Calculated properties

Formula	Symmetry	Method	Result
PtAu₂O₅	C2/m, no. 12	r2SCAN meta-GGA	theoretical density 9.07 g/cm3; decomposition energy ΔEd (compound minus competing phases) 54 meV/atom; cohesive energy Ec 3.61 eV per atom; DOS at EF 0.20 per eV per atom
Hf6Ti20FeC27	Fm-3m	r2SCAN meta-GGA	bulk elastic modulus 255 GPa
Cu9Si12CO32F6	P-1	r²SCAN+U+rVV10	theoretical density 3.64 g/cm3; decomposition energy ΔEd (compound minus competing phases) 13 meV/atom
PtAlCrSe₄	P3m1, no. 156	r²SCAN+rVV10	cell volume per atom 21 Å^3/atom